Computed values

tetragonal ScVCu₂ in P4/mmm; LDA; DOS within ~0.2 eV of EF: 1.045 states/eV per atom; average electron speed at the Fermi level: 2.428 10⁵ m/s; spin polarization near the Fermi level: 13.55 %; maximum spin magnetic moment on a single atom: 1.447 Bohr magnetons
rhombohedral TiTaC₂ in R3̄m; WC; DOS within ~0.2 eV of EF: 0.294 states/eV per atom; average electron speed at the Fermi level: 6.771 10⁵ m/s
hexagonal AuCdSn₂ in P6̄m2; r2SCAN+D3(BJ); DOS within ~0.2 eV of EF: 0.450 states/eV per atom
β1-Ni₃Si, P = 10 GPa; revPBE (remark: doubtful); DOS within ~0.2 eV of EF: 0.467 states/eV per atom
tetragonal InTlSe₂ in I4/mcm; LDA (VWN); DOS within ~0.2 eV of EF: 0.291 states/eV per atom
hexagonal diamond Sn in P6₃/mmc; GGA-PBE (remark: doubtful); DOS within ~0.2 eV of EF: 0.043 states/eV per atom
orthorhombic PtCdPb in Imma; GGA-PBE; DOS within ~0.2 eV of EF: 0.376 states/eV per atom
orthorhombic NiSi in Pnma, (001) plane strained biaxially by +2%; GGA-PBEsol; DOS within ~0.2 eV of EF: 0.263 states/eV per atom